First-principles data

At the r²SCAN level, CdIn₂GeO₆ [P6̄m2] (under an applied pressure of 10 GPa) shows a density of states within about 0.2 eV of the Fermi level of 0.072 states/eV per atom. According to DFT-LDA, HfPt2Se6 [P-3m1] has a density of states within about 0.2 eV of the Fermi level of 0.115 states/eV per atom. At the GGA-PBEsol level, WTi₄C₅ [R3̄m] shows a density of states within about 0.2 eV of the Fermi level of 0.245 states/eV per atom. At the GGA-PBEsol level, Co₃NiSiPb [P3m1] (uniaxial strain ∥ [0001]: -1%) shows a density of states within about 0.2 eV of the Fermi level of 1.211 states/eV per atom, a spin polarisation near the Fermi level of -43.73 %, a largest spin moment on one atom of 0.854 μB, an energy relative to the unstrained cell of 0.430 meV/atom and a uniaxial stress, positive in tension of -0.673 GPa. At the GGA-PBEsol level, LaAu2Si2 [I4/mmm] (-1.5% biaxial strain in the (001) plane) shows a density of states within about 0.2 eV of the Fermi level of 0.253 states/eV per atom, an energy relative to the unstrained cell of 4.570 meV/atom and a mean in-plane stress, positive in tension of -2.614 GPa. According to LDA+SOC, a sheet of niobium ditelluride has a density of states within about 0.2 eV of the Fermi level of 1.148 states/eV per atom. At the GGA-PBEsol level, Ti₂W₅ [Fmmm] (uniaxial strain ∥ [100]: +1%) shows a density of states within about 0.2 eV of the Fermi level of 0.849 states/eV per atom, an energy relative to the unstrained cell of 1.565 meV/atom and a uniaxial stress, positive in tension of 3.139 GPa. According to GGA-PBEsol, Fe₂SSe [P4/nmm] (under biaxial strain of +3% in the (001) plane) (remark: doubtful) has a density of states within about 0.2 eV of the Fermi level of 0.635 states/eV per atom. According to r²SCAN, Sn₇Ge [P4̄3m] has a density of states within about 0.2 eV of the Fermi level of 0.055 states/eV per atom. According to r²SCAN, WRe₂ [Fmmm] has a density of states within about 0.2 eV of the Fermi level of 0.797 states/eV per atom and a mean Fermi velocity of 7.461 10⁵ m/s. At the DFT-LDA level, hcp titanium (under biaxial strain of -1.6% in the (101̄0) plane) shows a density of states within about 0.2 eV of the Fermi level of 1.089 states/eV per atom, a mean Fermi velocity of 2.556 10⁵ m/s, an energy relative to the unstrained cell of 6.240 meV/atom and a mean in-plane stress, positive in tension of -2.876 GPa. At the WC level, Ni₃Sn₂Bi₂ [C2/m] (under biaxial strain of +3% in the (001) plane) shows a density of states within about 0.2 eV of the Fermi level of 0.523 states/eV per atom, an energy relative to the unstrained cell of 13.90 meV/atom and a mean in-plane stress, positive in tension of 3.654 GPa. At the DFT-LDA level, AlB2-type scandium diboride shows a density of states within about 0.2 eV of the Fermi level of 0.302 states/eV per atom and a mean Fermi velocity of 6.070 10⁵ m/s. According to GGA-PBE, Ta₃Al₅ [P4/mmm] (remark: doubtful) has a density of states within about 0.2 eV of the Fermi level of 0.404 states/eV per atom. At the r²SCAN level, AuBiS2 [P3m1] shows a density of states within about 0.2 eV of the Fermi level of 0.246 states/eV per atom and a mean Fermi velocity of 5.024 10⁵ m/s. At the PBE+SOC level, GeSi₂C₂Sn [Imm2] (under biaxial strain of -0.75% in the (010) plane) shows a density of states within about 0.2 eV of the Fermi level of 0.250 states/eV per atom.